First-principles data

* monoclinic gallia, interstitial H paired with substitutional Mg on the Ga site (H_i–Mg_Ga), charge +1, spin 1/2, on the Ga site with 6 O at a mean 2.00 Å, about C1 symmetry, nucleus: O with 3 Ga at 1.84 to 1.97 Å, 3.04 Å from the atom with the most spin: PBEsol on HSE06 geometries isotropic ¹⁷O hyperfine coupling a -4.51 MHz, axial ¹⁷O hyperfine coupling b (A∥ = a + 2b) -9.02 MHz, quadrupole coupling eQVzz/h of ¹⁷O 3.96 MHz, net spin on the atom (in its Voronoi cell) 0.057 electrons
* anatase (titania), substitutional Fe on the Ti site (Fe_Ti), charge 0, spin 2, about D2d symmetry, nucleus: O with 3 Ti at 1.88 to 2.01 Å, 4.27 Å from the atom with the most spin, mean of 4 alike: HSE isotropic ¹⁷O hyperfine coupling a -0.11 MHz, axial ¹⁷O hyperfine coupling b (A∥ = a + 2b) -0.26 MHz, quadrupole coupling eQVzz/h of ¹⁷O -1.28 MHz, field-gradient asymmetry η 0.71, net spin on the atom (in its Voronoi cell) 0.002 electrons, net p spin on the atom (in its PAW sphere) 0.001 electrons
* alpha-aluminium oxide [R-3c], interstitial H paired with substitutional Ge on the Al site (H_i–Ge_Al), charge -1, spin 1/2, about C3 symmetry, nucleus: O with 4 Al at 1.84 to 1.99 Å, 5.09 Å from the atom with the most spin, mean of 3 alike: PBEsol on HSE06 geometries isotropic ¹⁷O hyperfine coupling a -4.29 MHz, axial ¹⁷O hyperfine coupling b (A∥ = a + 2b) -0.66 MHz, quadrupole coupling eQVzz/h of ¹⁷O 2.59 MHz, net spin on the atom (in its Voronoi cell) 0.004 electrons
* zincite (zinc(II) oxide), Zn monovacancy paired with substitutional N on the O site (V_Zn–N_O), charge +1, spin 1, about C1 symmetry, nucleus: O with 4 Zn at 1.94 to 1.98 Å, 3.34 Å from the atom with the most spin: PBEsol on HSE06 geometries isotropic ¹⁷O hyperfine coupling a -5.10 MHz, axial ¹⁷O hyperfine coupling b (A∥ = a + 2b) -1.62 MHz, quadrupole coupling eQVzz/h of ¹⁷O -0.53 MHz, net spin on the atom (in its Voronoi cell) 0.019 electrons
* ZrSiO4 [I41/amd], vacancy of Zr, charge +1, spin 1/2, about C1 symmetry, nucleus: O with 1 Si at 1.70 Å and 1 Zr at 2.38 Å, with the most spin: DD-PBE0 on HSE06 geometries (remark: the state is in doubt) isotropic ¹⁷O hyperfine coupling a -41.2 MHz, axial ¹⁷O hyperfine coupling b (A∥ = a + 2b) -132 MHz, quadrupole coupling eQVzz/h of ¹⁷O -15.0 MHz, net spin on the atom (in its Voronoi cell) 0.895 electrons
* IGZO [P2/m], interstitial H paired with interstitial F (H_i–F_i), Ga and Zn ordered in rows, charge +1, spin 1/2, about C1 symmetry, nucleus: O with 1 Ga at 1.91 Å and 2 Zn at 2.01 to 2.02 Å, with the most spin: PBEsol on HSE06 geometries (remark: a lower, rearranged state exists) isotropic ¹⁷O hyperfine coupling a -31.9 MHz, axial ¹⁷O hyperfine coupling b (A∥ = a + 2b) -73.5 MHz, quadrupole coupling eQVzz/h of ¹⁷O -5.58 MHz, net spin on the atom (in its Voronoi cell) 0.466 electrons
* alpha-quartz silicon dioxide, interstitial O (O_i), charge -1, spin 1/2, about C1 symmetry, nucleus: O with 2 Si at 1.69 to 1.80 Å, part of the defect, 1.98 Å from the atom with the most spin: DD-PBE0 on HSE06 geometries isotropic ¹⁷O hyperfine coupling a -22.1 MHz, axial ¹⁷O hyperfine coupling b (A∥ = a + 2b) -81.4 MHz, net spin on the atom (in its Voronoi cell) 0.463 electrons
* monoclinic HfO2 [P21/c], N on O's site next to N on O's site, charge -1, spin 1/2, on the O site with 4 Hf at a mean 2.20 Å and the O site with 4 Hf at a mean 2.20 Å, about Ci symmetry, nucleus: O with 3 Hf at 2.04 to 2.15 Å, 2.97 Å from the atom with the most spin, mean of 2 alike: HSE (remark: this charge is never the stable one) isotropic ¹⁷O hyperfine coupling a -2.33 MHz, axial ¹⁷O hyperfine coupling b (A∥ = a + 2b) -2.11 MHz, quadrupole coupling eQVzz/h of ¹⁷O -0.74 MHz, field-gradient asymmetry η 0.67, net spin on the atom (in its Voronoi cell) 0.013 electrons, net p spin on the atom (in its PAW sphere) 0.010 electrons